Computed values

VNbW2O10 in P4mm, no. 99, neutral Vac(O) defect (next to 1 V), supercell size: 28 atoms, reference: pure elements / TM (remark: doubtful: it includes the strain energy of another functional's geometry) / E_f 3.51 eV
KFeAgF6 in C2, no. 5 / HSE06 hybrid DFT / formation energy from the elements -2.25 eV/atom
Zr3O in P6322, no. 182, Zn(Zr) defect, substituted fraction x = 1/18 / r2SCAN meta-GGA / substitutional energy 0.98 eV
AcZnPO in P4/nmm / HSE06 hybrid DFT / calculated E_gap 1.29 eV